First-principles data

We ran DD-PBE0 on HSE06 geometries on a Cr-on-Al substitution in wurtzite aluminum nitride (P6$_3$mc) (charge 0, spin 3/2, about Cs symmetry, nucleus: Al with 4 N at 1.89 to 1.90 Å, 3.13 Å from the atom with the most spin) (remark: the isotropic part lacks core polarization) and found that its isotropic component of the aluminum-27 hyperfine interaction is 4.10 MHz and its b(²⁷Al) = (A$_∥$ − A$_{iso}$)/2 is 0.69 MHz. We ran DD-PBE0 on HSE06 geometries on Os on Al's site in α-Al2O3 (R-3c) (charge +2, spin 3/2, about C3 symmetry, nucleus: Al with 6 O at 1.80 to 2.07 Å, 2.9 Å from the atom with the most spin, mean of 3 alike) (remark: the isotropic part lacks core polarization) and found that its isotropic component of the aluminum-27 hyperfine interaction is 5.50 MHz and its b(²⁷Al) = (A$_∥$ − A$_{iso}$)/2 is 0.94 MHz.